DFT results

| formula | space group | system | functional | remark | result |
|---|---|---|---|---|---|
| CdSO₄·H₂O | P2₁/c | missing H atom, site 4e at 0.43 0.07 0.3 | r²SCAN with HSE06 band edges | - | number of unpaired spins in charge state +1 0.00; number of unpaired spins in charge state 0 1; number of unpaired spins in charge state -1 0.00 |
| hexagonal Y2O2S | P-3m1 | interstitial Y | r²SCAN with HSE06 band edges | - | number of unpaired spins in charge state -2 1 |
| La2GaN3 | C2/c | N on Ga's site | r²SCAN with HSE06 band edges | further charges may be stable | number of unpaired spins in charge state +3 1; number of unpaired spins in charge state -3 1 |
| defect spinel Zn$_{2}$Ti$_{3}$O$_{8}$ | - | Ti vacancy | r²SCAN with HSE06 band edges | - | number of unpaired spins in charge state +2 2 |